Simulation summary

With r2SCAN meta-GGA, we obtain for LaTaRu4Ge3 in No. 107 a density of 10.29 g/cm³, a crystal binding energy relative to isolated atoms of 6.02 eV/atom and a density of states at the Fermi level of 0.47 per eV per atom.